DFT results

1. PtTiO$_4$(100) (Cmmm, orthorhombic): r2SCAN+U work function 6.34 eV
2. CaZr$_2$N$_3$ (P$\bar{3}$m1, trigonal): r2SCAN contrast of the reflectance between polarisations at 555 nm 4 points
3. Ca$_2$In$_4$As$_3$P (P3m1, trigonal), start: r²SCAN, carriers: holes: G0W0@r2SCAN, with spin-orbit coupling where it matters, at 300 K density-of-states mass of the holes by G0W0 0.36 mₑ
4. Li$_2$MgCdP$_2$ (P$\bar{4}$m2, tetragonal): r2SCAN formation energy -0.74 eV/atom
5. Sc6ZrN7 (I4/mmm): r2SCAN resistivity at 300 K 20.3 μΩ cm
6. NaAlSi$_2$O$_6$ jadeite: HSE06 calculated least direct gap 7.43 eV
7. LiGa6Si (Cmc21), (010) surface: r2SCAN+rVV10 work function 4.82 eV
8. Ti$_2$VB$_3$ (Cmcm, orthorhombic): r2SCAN formation energy -0.88 eV/atom
9. SnSbAs (P4/nmm, tetragonal): r2SCAN formation energy 0.04 eV/atom
10. YMgGe (I4/mmm, tetragonal): r2SCAN magnetic moment 0.00 μB/atom
11. KLi$_2$Al$_3$AsP$_3$ (Imm2, orthorhombic): r2SCAN+rVV10 shear modulus 30 GPa, Young's modulus 75 GPa
12. IrBe4Al (F-43m), temperature: 300, grain: 20: Boltzmann equation in r2SCAN+rVV10 mean lattice thermal conductivity at 300 K by the Boltzmann equation in r2SCAN 30.30 W/(m K), lattice thermal conductivity in its worst direction at 300 K by the Boltzmann equation in r2SCAN 30.30 W/(m K), ratio of the best direction's lattice thermal conductivity to the worst's at 300 K by the Boltzmann equation in r2SCAN 1.00, mean width of the phonons, as a share of their frequency, at 300 K by the Boltzmann equation in r2SCAN 0.60 %, share of the lattice thermal conductivity that is tunnelling between modes at 300 K by the Boltzmann equation in r2SCAN 0.98 %, mean lattice thermal conductivity in r2SCAN with dispersion forces at 300 K in grains of 20 nm 8.3 W/(m K)